First-principles data

crystal, symmetry, theory, volume [Å³/atom]
cubic LiO6OsSi2, "Fm-3m, cubic", MACE-MPA-0 (machine-learned potential), 11.4
SnGe4C, P3m1, DFT (r2SCAN), 21.1